First-principles data

a freestanding (001)-oriented ZrO2 thin film 6 cation layers thick, cut from the ferroelectric orthorhombic Pca2_1 phase (P along [001], 1×2 supercell, 2 each of OH⁻ on the (+) polar surface and H⁺ on the (−) polar surface, Zr-site doping with 2 Ga plus 1 O vacancy per 53 Å² supercell, Ga in cation layer 1 counted from the (+) surface) was studied in LDA on r²SCAN+rVV10 geometries (remark: the same calculation in r2SCAN+rVV10 missed its lab check; includes a lasting rearrangement of the host; the doped film is only metastable with the dopants in the middle; includes a rearrangement of a face with the dopants in the middle), where its segregation energy of Ga from the film's middle, negative if favorable equals -0.696 eV per Ga.